Calculations on BaNi2SnSb (P4/nmm) with r²SCAN yield an energy of formation of -0.49 eV per atom.
Calculations on LaScNpO6 (P-31c) with r²SCAN+U yield an energy of formation of -3.49 eV per atom.
Calculations on Mn2Pd3In (Cmmm) with r²SCAN yield an energy of formation of -0.53 eV per atom.
Calculations on ZnMnN (R3m) with r²SCAN yield an energy of formation of -0.26 eV per atom.